Simulation summary

BaSeO4 [#14] by r2SCAN → shear modulus 23.6 GPa, Young's modulus 61.5 GPa, Poisson ratio 0.30, density 4.68 g/cm³, hydrostatic bulk modulus 51.2 GPa, universal anisotropy index 0.90